compound, system, functional, remark, result
freestanding (-111)-oriented monoclinic Hf0.5Zr0.5O2 (P21/c) thin film with a thickness of 6 cation layers, "Hf and Zr in alternate planes, with 2 H2O taken up on each face, doped with 2 N for O and 1 O vacancy per 44 Å² cell, dopants in the second cation layer at the face with the higher vacuum level before doping", PBEsol on r²SCAN+rVV10 geometries, not checked against measurements; sensitive to the arrangement of H, Δ(ΔE_vac) on doping (higher minus lower vacuum-level face of the undoped film) 0.19 eV
"freestanding (001)-oriented Hf0.5Zr0.5O2 thin film 6 cation layers thick, cut from the ferroelectric orthorhombic Pca2_1 phase", "P ∥ c, Hf/Zr layer-ordered, 1×2 supercell, passivated by 2 OH⁻ on the +P face and 2 H⁺ on the −P face, 2 Lu_Hf + 1 V_O per 53 Å², dopants in the top cation layer of the −P face", r²SCAN on r²SCAN+rVV10 geometries, not checked against measurements; sensitive to the arrangement of H, change in the vacuum level difference across the slab relative to the undoped slab (positively polarised face minus negatively polarised face) 0.06 eV
a free-standing (0001) film of 7 cation layers cut from wurtzite (P63mc) AlN, "2×2 cell, with 3 × (OH⁻ added on the positive face and H⁺ added on the negative face), doped with 1 La for Al per 33 Å² cell, dopants in the outermost cation layer at the polarization's negative face", LDA on r²SCAN+rVV10 geometries, not checked against measurements; includes a lasting rearrangement of the host; sensitive to the arrangement of H, change in the vacuum level difference across the slab relative to the undoped slab (positively polarised face minus negatively polarised face) 1.67 eV
"slab model of the tetragonal HfO2 (101) surface (P42/nmc, free-standing, 6 cation layers)", "indexed on a 3.6 × 3.6 × 5.2 Å cell, with 2 H2O taken up on each face, doped with 1 Ti for Hf per 45 Å² cell, dopants in the outermost cation layer at the face with the lower vacuum level before doping", LDA on r²SCAN+rVV10 geometries, not checked against measurements; includes the doped film's leaving its phase; sensitive to the arrangement of H, Δ(ΔE_vac) on doping (higher minus lower vacuum-level face of the undoped film) 1.51 eV
freestanding (-111)-oriented monoclinic ZrO2 (P21/c) thin film with a thickness of 6 cation layers, "with 2 H2O taken up on each face, doped with 1 Ge for Zr per 44 Å² cell, dopants in the outermost cation layer", r²SCAN+rVV10, not checked against measurements; sensitive to the arrangement of H, change in vacuum-level discontinuity on dopant incorporation (surface near the dopants minus remote surface) -0.42 eV
a free-standing (001) film of 6 cation layers cut from polar orthorhombic (Pca21) ZrO2, "polar axis c, 1×2 cell, with 2 × (OH⁻ added on the positive face and H⁺ added on the negative face), doped with 2 Ga for Zr and 1 O vacancy per 53 Å² cell, dopants in the outermost cation layer at the polarization's positive face", r²SCAN on r²SCAN+rVV10 geometries, not checked against measurements; includes a lasting rearrangement of the host; sensitive to the arrangement of H, change in the vacuum level difference across the slab relative to the undoped slab (positively polarised face minus negatively polarised face) -0.29 eV
"slab model of the tetragonal HfO2 (101) surface (P42/nmc, free-standing, 6 cation layers)", "Miller indices referred to the 3.6 × 3.6 × 5.2 Å cell, 2 H2O per face, 2 Y_Hf + 1 V_O per 45 Å² surface cell, dopants in the middle layers", LDA on r²SCAN+rVV10 geometries, not checked against measurements; the doped film is only metastable; sensitive to the arrangement of H; its sign can depend on which middle layer the dopants took, Δ(ΔE_vac) on doping (higher minus lower vacuum-level face of the undoped film) 0.77 eV
"freestanding (111)-oriented Hf0.5Zr0.5O2 thin film 6 cation layers thick, cut from the ferroelectric orthorhombic Pca2_1 phase", "P ∥ c, Hf/Zr layer-ordered, 1×2 supercell, passivated by 2 OH⁻ on the +P face and 2 H⁺ on the −P face, 2 La_Hf + 1 V_O per 91 Å², dopants in the top cation layer of the −P face", r²SCAN+rVV10, not checked against measurements; includes a lasting rearrangement of the host; sensitive to the arrangement of H, change in the vacuum level difference across the slab relative to the undoped slab (positively polarised face minus negatively polarised face) 0.55 eV